| Formula | Space group | System | Functional | Remark | Result |
|---|---|---|---|---|---|
| bixbyite In2O3 | Ia-3 | interstitial Mn, in the lowest form on its migration path | DFT-PBEsol | depends on the cell's size; a rival form or path lies close; the supercell may bias an open shell's anisotropy; not checked against measurements | minimum principal component of the elastic dipole tensor, charge state +3, Fermi level at the valence band maximum (positive for expansion) 6.7 eV; intermediate principal value of the elastic dipole tensor (positive = expansive) for charge state +3, Fermi level at the VBM 13.8 eV; largest eigenvalue of the defect force-dipole tensor at charge +3, with the Fermi level at the valence band edge (positive when the defect expands the lattice) 18.7 eV |
| combined attack of H3PO4(aq) and H3O⁺(aq) that cleaves the Si–N bond in silicon nitride modeled as the cluster Si(OH)3-NH2 | - | extra explicit H2O: 3, etchant: 1 mol/L, preassociated, mechanism: associative | ωB97M-V/C-PCM//B3LYP-D4 | this method missed its lab check; the change with temperature is unreliable; ωB97M-V's Si-N barriers are far below those from measured etch rates | log10 k (Eyring, per bond, k in s⁻¹, 80 °C, 1 M preassociated etchant) 10.4; log10 k (Eyring, per bond, k in s⁻¹, 160 °C, 1 M preassociated etchant) 11.1 |
| gaseous GeMe3(OiPr) | - | name: isopropoxytrimethylgermane | ωB97M-V//ωB97X-D3(BJ) | - | cation energy change on optimisation from the neutral molecule's geometry -0.43 eV |
| HfSiO4 | I41/amd | vacancy of O next to a vacancy of O, charge -3, spin 1/2, about C1 symmetry, nucleus: Si with 3 O at 1.71 to 1.75 Å, 2.66 Å from the atom with the most spin | PBEsol on HSE06 geometries | - | atomic spin population (Voronoi partitioning) 0.125 electrons |